{"compound": "RbAu", "space_group": "Pm-3m", "system": "Zn_Au defect, 1/16 substitution", "method": "DFT (PBE)", "remark": "doubtful", "substitution energy [eV]": 0.76}
{"compound": "Sn3SiO8", "space_group": "P2/m", "method": "optB88-vdW", "mean electron effective mass [m_e]": 0.20}